Computed values

interstitial H near the interface of amorphous HfO2 on amorphous Al2O3, 0.8 Å into the amorphous Al2O3 from interface 2, bonded to 1 O at charge +1, bonded to 2 Hf at charge -1 by HSE06 (remark: one site in one model; a metastable level; the H stays a proton, with its electrons on the stack's own atoms; a charge may be bound only by the small cell; its depth differs with its charge; this method missed its lab check; includes rebonding) -> unrelaxed trap level (0 → +1, initial-state geometry) above the valence band top of amorphous HfO<sub>2</sub> 2.93 eV, Franck-Condon relaxation energy in charge state +1 after the vertical transition from 0 2.02 eV, ΔQ = (Σ m<sub>i</sub> ΔR_i²)^½ between charge states +1 and 0 21.9 amu^½ Å
interstitial H near the interface of amorphous HfO2 on amorphous SiO2, 2.3 Å into the amorphous SiO2 from interface 2, bonded to 1 O at charge +1, bonded to 1 Si at charge -1 by HSE06 (remark: one site in one model; a metastable level; includes a wider rearrangement of the stack; the H stays a proton, with its electrons on the stack's own atoms; its depth differs with its charge; this method missed its lab check; includes rebonding) -> unrelaxed trap level (0 → +1, initial-state geometry) above the valence band top of amorphous HfO<sub>2</sub> 1.20 eV, Franck-Condon relaxation energy in charge state +1 after the vertical transition from 0 3.93 eV, ΔQ = (Σ m<sub>i</sub> ΔR_i²)^½ between charge states +1 and 0 13.9 amu^½ Å